DFT results

Crystal	Space group	Method	Resistivity times mean free path, ρλ (along c) [10⁻¹⁶ Ω m²]
Ga3RuMg2	R-3m	DFT (r2SCAN)	19.09